Computed values

CeNi2Al3 in P6/mmm, neutral Ce-on-Ni antisite, 36-atom cell, from the pure elements / PBEsol / defect formation energy: 3.21 eV
SrPdAl3, (100)-cut slab, ca. 13 Å thick / PBEsol / lattice constant a: 4.329 Å / lattice constant b: 10.94 Å / mean distance to the nearest neighbour: 2.658 Å / height between the outermost atoms: 11.06 Å
Sr4YTe5 in I4/m / r2SCAN / lattice constant a: 10.39 Å / lattice constant c: 6.578 Å
RbKPtTe2 in Imm2, Cs substituting for Rb, 1 in 8 / r2SCAN / substitution energy: 0.03 eV
Ag4TiTe4 in I-42m, Bi substituting for Ti, 1 in 4 / HSE06 (remark: doubtful: it includes the strain energy of another functional's geometry) / substitution energy: 3.44 eV
CsPdO6I in P312, (11-20) face, 7.7 Å thick film / r²SCAN+D3(BJ)-ATM / surface energy: 1.15 J/m2
CaLaYAg in P4mm, (110) face, 10.2 Å thick film / r²SCAN+D3(BJ)-ATM / surface energy: 0.82 J/m2
LaYSeS in R3m, (11-20) face, 8.0 Å thick film / PBEsol / density of states within about 0.2 eV of the Fermi level: 0.650 states/eV per atom
W4Ni3 in Cm, (010) face, 6.6 Å thick film / SOGGA (remark: doubtful: the cell's symmetry or starting geometry may have kept it from a lower structure) / density of states within about 0.2 eV of the Fermi level: 1.177 states/eV per atom
YScGa in P4/nmm, (100) surface, 12.7 Å film / SOGGA / work function: 3.00 eV
L12 NbRh3, antimony dopant on a niobium site, x_Sb = 25% / r²SCAN+rVV10 / density of states within about 0.4 eV of the Fermi level: 0.654 states/eV per atom
Cu3HgCo4S8 in R-3m / PBEsol / density of states within about 0.4 eV of the Fermi level: 0.327 states/eV per atom / energy of mixing from HgCoS2 and CuCoS2 in the R-3m structure: 14.87 meV/atom